DFT results

crystal & symmetry & functional & density of states at the Fermi energy [per eV per atom] \\
\hline
YRu₂IrB (yttrium ruthenium iridium boride) & P4/mmm & r2SCAN & 0.54 \\
Ba-In compound Ba₄In₃ & C2/c & r2SCAN & 0.84 \\
Pt₂GeBi₃ & Pm & r²SCAN+rVV10 & 0.29 \\
SrCu₂BSe₄ & I4̄2m & r2SCAN & 0.52 \\